DFT results

According to DFT-r2SCAN, a (22-3)-oriented surface of BeGeAsP (Cc) has a surface energy of 1.1 J/m².
According to DFT-r2SCAN, Ti2Ge3Si (C2221) has a formation energy of -0.4 eV per atom.
According to DFT-r2SCAN, Ga2CaS4 (P2_1/c) has a free path beyond which half of the heat is carried at 300 K by the Boltzmann equation in r2SCAN of 20.5 nm and a share of the heat-carrying phonons' scattering that is by four-phonon collisions at 300 K by the Boltzmann equation in r2SCAN of 16.4 %.
According to linear response in PBEsol, SnTi3N2 (P6_3/mmc) has an electron-phonon coupling λ of 0.84.
At the DFT-r2SCAN level, In2Mg3S6 (C2/m) shows a Debye mean of the sound speeds of 3.72 km/s, a highest sound speed in any direction of 6.11 km/s, a lowest sound speed in any direction of 3.19 km/s, an acoustic impedance of a polycrystal of 20.9 MRayl and a least lattice thermal conductivity at 300 K by Cahill's model of 0.83 W/(m K).
According to phonons at Γ and the response to a field (r2SCAN+rVV10), Ga4SnSb2Se (I-42m) (temperature: 600, carriers: electrons, doping: 19) has a static permittivity, as AMSET was given it of 18.1 and a polar phonon's effective energy of 24 meV.
According to DFT-r2SCAN, Ti3O4 (I4/mmm) (wavelength: 633, thickness: 10) has a redness a* of -1, a yellowness b* of 8, a chroma C* of 8, a share of sunlight that a flat surface absorbs of 19 %, a transmittance of daylight through a film 10 nm thick of 59 % and a width of the hyperbolic range of photon energy of 0.59 eV.
According to DFT-r2SCAN, AlCdCuTe3 (Cm) has a bulk modulus of 49 GPa.